monoclinic Hf3TaS4Se4 (space group Cm, No. 8), neutral selenium antisite on the sulfur site (site 2 of 4), calculated in a cell of 24 atoms by optB88-vdW → density of states within about 0.4 eV of the Fermi level 0.273 states/eV per atom
tetragonal Ta2Ir5RuSi4 (space group I4/mmm, No. 139) by GGA-PBEsol (remark: doubtful: the average over energy may be far from the value at the Fermi level itself, and can even change the other way) → density of states within about 0.4 eV of the Fermi level 0.482 states/eV per atom
orthorhombic UFe2B6 (space group Immm, No. 71) by GGA-PBEsol → density of states within about 0.4 eV of the Fermi level 0.748 states/eV per atom, spin polarisation near the Fermi level 18.60 %, largest spin moment on one atom 0.743 μB
orthorhombic Ca3InNSb2 (space group Immm, No. 71), neutral vacant indium site, calculated in a cell of 35 atoms by HISS → density of states within about 0.4 eV of the Fermi level 0.450 states/eV per atom